alpha-Al2O3, N on the O site next to Y on the Al site, charge 0, spin 1/2, about C1 symmetry, nucleus: O with 4 Al at 1.86 to 1.98 Å, 2.63 Å from the atom with the most spin | r2SCAN on HSE06 geometries | ¹⁷O quadrupolar coupling constant C_Q 2.17 MHz | spin-up minus spin-down electron count in the atom's Voronoi cell 0.034 electrons